Computed values

Compound  Symmetry  System  Method  Remark  Result
indium gallium oxide (amorphous, 1 In per 2 Ga)  -  In atom (bonded to 6 O; 2.90 Å from the defect) at an O vacancy holding two H (charge +2; as one H on metal and a hydroxyl; the missing O was bonded to 3 Ga; nearest metals Ga at 1.8 Å, Ga at 2.3 Å, Ga at 2.7 Å, Ga at 3.0 Å and Ga at 3.0 Å)  LAK on r2SCAN geometries  such values missed their lab check, which had only other elements; a learned potential made the glass  quadrupole coupling constant C_Q of ¹¹⁵In -229 MHz
gallium zinc oxide (amorphous, 2 Ga per 1 Zn)  -  O atom (neighbours Ga at 1.90 Å (which has 4 O), Ga at 1.93 Å (5 O), Zn at 2.05 Å (6 O), Zn at 2.12 Å (4 O)), pristine, quenched model 1, 1 eV broadening, energies calibrated against the measured ZnO peak  r2SCAN with a full core hole  not checked against measurements; a learned potential made the glass  σ_peak (O K-edge absorption, 1st of 5 peaks) 1.05 Mb; σ_peak (O K-edge, 2nd of 5 peaks) 1.06 Mb; oxygen K-edge X-ray absorption cross section at peak 3 of 5 0.94 Mb; oxygen K-edge X-ray absorption cross section at peak 4 of 5 0.53 Mb; oxygen K-edge X-ray absorption cross section at peak 5 of 5 0.36 Mb
gallium zinc oxide (amorphous, 1 Ga per 5 Zn)  -  Zn atom (neighbours O at 1.89, 1.97 and 2.12 Å; H at 1.62 Å; nearest metal Zn at 2.77 Å; 1.62 Å from the defect) at interstitial H (charge -1; as H on metal; nearest metals Zn at 1.6 Å, Zn at 1.8 Å, Zn at 3.0 Å, Zn at 3.0 Å and Zn at 3.2 Å)  HSE06 ΔSCF on r2SCAN geometries  not checked against measurements; a learned potential made the glass; usually not the lowest form at this charge; without the cell's charged background, about 0.2 eV higher per unit of positive charge  EB(Zn 2p) − ⟨EB(Zn 2p, defect-free film)⟩ -0.01 eV
zincblende CdTe  F-43m  Va_Te–Ag_Cd, charge +1, atom: Cd with 3 Te at 2.76 to 2.77 Å, 3.5 Å from the defect  HSE06 ΔSCF on r2SCAN geometries  such values missed their lab check, which had only other elements  Cd 3d XPS chemical shift relative to the defect-free host 0.78 eV
reaction Rh(Me-amd)(CO)2* → Rh(CO)2* + Me-amd* on Rh(111) precovered with 10.2 H per nm²  -  1.57 nm² cell, Me-amd: N,N'-dimethylacetamidinate  harmonic transition-state theory on optB88-vdW//rev-vdW-DF2  the same calculation in rev-vdW-DF2 missed its lab check on clean surfaces' barriers; the barrier may be far too high, as the path may not begin at the reactant's lowest pose; DFT didn't follow the whole path; may be too fast, as any rise to the separated fragments isn't counted  log10 of the reactive sticking probability at 300 °C, assuming no blocking by the layer 0.0
clean β-Ga2O3(010) slab  -  F atom (bonded to Mo, and to Ga of the surface; one of 3 alike) of intact adsorbed MoF6, adsorbed at an areal density of 0.73/nm²  r2SCAN ΔSCF on r2SCAN+rVV10 geometries  its lab check passed, but had no case like this; the surface is metastable, as it has a lower form; partly dissociated, with a bond stretched by over 18%; at best metastable, as a reacted form is lower; a bond of the surface opens  F 1s binding energy (referenced to the vacuum level of the adsorbate-free surface, calibrated to one measured line) 691.03 eV
monoclinic HfO2  -  vanadium-for-Hf substitution, charge +2, spin 1/2, about C1 symmetry, nucleus: O with 3 Hf at 2.05 to 2.14 Å, 2.55 Å from the atom with the most spin  r2SCAN on HSE06 geometries  a lower, rearranged state exists; in a test radical the isotropic part was over 25% off the all-electron value  ¹⁷O hyperfine coupling (Axx + Ayy + Azz)/3 -23.7 MHz; anisotropic ¹⁷O hyperfine coupling constant b (A∥ = a + 2b) -22.8 MHz
HfZrO4  Pc  Si on Hf's site next to a vacancy of O, on the O site with 2 Hf + 1 Zr neighbours at a mean 2.11 Å, net spin 1 μB at charge +1 and 0 μB at charge 0, in a metastable form at charge +1  r2SCAN  it has rearranged away from the named sites; one charge is never the lowest (negative U); the host also self-traps holes; such barriers missed their lab check, and real ones can be far lower  hole capture barrier Eb (classical, CCD, initial charge state q = 0) 0.13 eV; Eb (Marcus), hole capture, q = 0 0.08 eV
phosphosilicate glass (PSG) with P:Si = 1:8 (Si32P4O74 model)  -  reaction Si-O + H2S → Si-SH + H-O of one molecule with one Si-O bond, one scissile bond of 1.63 Å selected for a low-lying transition state, with 4 O around the target Si and 2 Si around the leaving O, whose other bond is at 127° to it  PBE0-D3(BJ) on r2SCAN+rVV10 geometries  the glass is a bond-switching model  calculated Γ-point band gap of the cell before the molecule is introduced 7.93 eV; calculated supercell band gap at Γ with the unreacted molecule nearby 5.92 eV; calculated transition-state band gap at Γ 6.94 eV; calculated Eg (supercell, Γ, product state) 6.76 eV
α-cristobalite SiO2(101) with 4.9 single silanols per nm²  -  band of the Si-O stretch of OH bonded to Si (mixed with the wag of CH2 bonded to C and Ru; motion of the slab's own bonds; the higher in wavenumber of 2 such; one mode per cell) at the reacting site after the step O-H* + Ru(EtCp)(dmpd) → O-Ru(dmpd)* + EtCpH (dmpd = 2,4-dimethylpentadienyl), 1.6 nm² cell  PBEsol  the product may have lower forms  mean bond distance of the stretching bonds 1.632 Å
arsenic-doped ZnTe (F-43m) with a dopant concentration of 5.6×10²⁰ atoms/cm³ (3.12% of the tellurium replaced)  -  neutral dopant repeated periodically, cell clamped at the dopant-free r2SCAN+rVV10 lattice, SO coupling ignored  r2SCAN  not checked against measurements  v_doped/v_undoped (band velocity at the Fermi surface, supercell folding corrected) 0.99; fraction of spectral weight remaining in the unfolded band at the Fermi surface (FS) 94 %; As band character at EF 4.8 %; replaced-atom character of the undoped band at the Fermi surface 2.6 %
vacant oxygen site near the boundary between amorphous SiO2 and the (-201) face of β-phase Ga2O3  -  3.7 Å into the β-Ga2O3 from interface 1, at a site bonded to 3 Ga, Fermi level at the VBM of β-Ga2O3, against O2 molecules  HSE06  one site in one model; not checked against measurements  ΔHf (q = 0) 4.20 eV
clean GaN(10-10) surface  -  ordered monolayer of the phosphonic acid C6H7O3P (R-PO(OH)2 → RPO3H* + H*, R = phenyl, H* on a surface anion)  optB88-vdW on rev-vdW-DF2 geometries  not checked against measurements; a small difference, which magnifies errors; at one density or more, protons moved, so the layer isn't quite the equation's product  ΔE per added molecule (2.43 → 3.04 molecules/nm², ΔE < 0 favorable) -6.2 eV; ΔE per added molecule (3.04 → 4.06 molecules/nm², ΔE < 0 favorable) -2.4 eV
RuTi  Pm-3m  point defect In_Ru  RPBE on r2SCAN geometries  not checked against measurements  dissolution energy of In with elemental bulk In and Ru as reference states 2.28 eV
Cl-on-Co substitutional defect at the Σ9 (221)/[1-10] symmetric tilt GB in CoSi2 (fluorite structure)  -  replacing the least crowded cobalt atom, one solute atom for every 1.27 nm²  r2SCAN  not checked against measurements  E_seg relative to a substitutional site in bulk CoSi2 (negative if bound) 0.18 eV
alpha-Al2O3  -  Zn_Al–Si_Al, charge +1, spin 1/2, about C1 symmetry, nucleus: Si with 6 O at 1.73 to 1.88 Å, part of the defect, 3.23 Å from the atom with the most spin  r2SCAN on HSE06 geometries  the isotropic part lacks core polarization  isotropic hyperfine interaction with the ²⁹Si nucleus 1.20 MHz; anisotropic ²⁹Si hyperfine constant b (A∥ = a + 2b) -0.17 MHz
otherwise hydrogen-covered germanium (110) surface  -  reaction I* + H* → HI(g) (recombinative desorption) at two bonded surface atoms (Ge-I and Ge-H), 1.36 nm² slab cell  HSE06-D3(BJ)//r2SCAN+rVV10 with a CCSD(T) cluster correction  not checked against measurements  reaction energy to the separated products 2.50 eV; ΔE_rxn (adsorbed products, before desorption) 2.05 eV; energy needed to release the adsorbed product into the gas phase 0.44 eV
N on the O site near the a-SiO2/a-InGaZnO4 heterointerface (interface model 2)  -  3.5 Å from interface 1 on the amorphous InGaZnO4 side  HISS  one site in one model; the glass itself may hold the carrier; the defect moves or rebonds away from this site; includes a wider rearrangement of the stack; an unsure charge correction; the same calculation in HSE06 missed its lab check  +7/+5 trap level above the valence band edge of amorphous InGaZnO4 0.47 eV
m-ZrO2  -  point defect F_O, O sublattice position coordinated by 3 Zr atoms, mean separation 2.09 Å, total spin magnetization 0 μB (charge state +1), 1 μB (charge state 0)  HSE06  such energies were too low in their lab check  vertical excitation energy from the defect level to the CBM, initial charge state 0 1.03 eV
amorphous In-Ga-Zn oxide (In:Ga:Zn = 10:1:1)  -  O atom (bonded to 4 In; 3.23 Å from the defect) at an O vacancy holding two H (charge 0; as two H on metals; the missing O was bonded to 2 Ga and 1 Zn; nearest metals Ga at 1.6 Å, Ga at 2.1 Å, Zn at 2.1 Å, Ga at 3.2 Å and In at 3.5 Å)  HSE06 on r2SCAN geometries  such values missed their lab check; a learned potential made the glass; includes a lasting rearrangement of the glass  C_Q(¹⁷O) -2.12 MHz
GeSe (amorphous)  -  reaction Ge-Se + CH3OH → Ge-OCH3 + H-Se of one molecule with one Ge-Se bond, at one 2.41 Å bond picked for a low transition state and for a low product, with the attacked Ge bonded to 1 Se and 3 Ge, and the leaving Se to 2 Ge at an angle of 113° to the bond  r2SCAN+rVV10  this method missed its lab check on reaction energies; a learned potential made the glass; the attacked bond doesn't fully break  Gibbs energy of reaction ΔrG (25 °C, all partial pressures 1 bar) 0.86 eV; Gibbs energy of reaction ΔrG (400 °C, all partial pressures 1 bar) 1.46 eV; Gibbs energy of reaction ΔrG (900 °C, all partial pressures 1 bar) 2.19 eV
aqueous cleavage of the Ge-O bond of Ge(GeH3)3-OH (a cluster model of germanium) by water  -  model with 3 extra explicit waters, reacting associatively in pure water  r2SCAN-D4/SMD//B3LYP-D4  this method missed its lab check; in ωB97M-V/SMD it lies below a neighboring minimum, so is no barrier from that side  Gibbs free energy of the first transition state (Ge-O bond formation and 2 H transfers) relative to the separated reactants at 25 °C 95.2 kJ mol⁻¹; free energy of the second transition state (Ge–O bond breaking and 2 hydrogen transfers) with respect to the isolated reactants at 25 °C 94.4 kJ mol⁻¹
Mg_Ga near the a-HfO2/a-InGa3Zn2O8 interface  -  distance to interface 2 = 0.5 Å, in a-InGa3Zn2O8, O coordination number 4  HISS  one site in one model; involves a charge at which the stack's own anions bond to each other; the same calculation in HSE06 missed its lab check  U_eff = E(q+1) + E(q−1) − 2E(q) at q = 0 -1.04 eV
ZrN  Fm-3m  solute Ge atoms, element-rich limits at μi = μi(pure element) or where a vacancy formation energy reaches zero, other compounds neglected  r2SCAN  not checked against measurements  equilibrium activation energy for diffusion by the interstitial mechanism, relative to its most stable site (Zr-rich limit) 8.68 eV; equilibrium activation energy for diffusion by the interstitial mechanism, relative to its most stable site (N-rich limit) 8.15 eV